Task: estimate the r2SCAN+rVV10 result for a surface O atom (bonded to Si, and to Hf of the adsorbate; 0.2 Å below the adsorbate-free surface's top heavy atom) beside the adsorbed product of the step O-H* + HfCp2Cl2 → O-Hf(C5H5)2Cl* + HCl on α-cristobalite SiO$_{2}$ (101) with silanol number α$_{OH}$ = 4.9 nm⁻² (single silanols) (adsorption density 0.61 nm⁻²) (remark: the product may have lower forms).
Answer: interatomic distance between bonded O and Si atoms 1.60 Å and interatomic distance of the O-Hf bond (substrate to adsorbate) 1.96 Å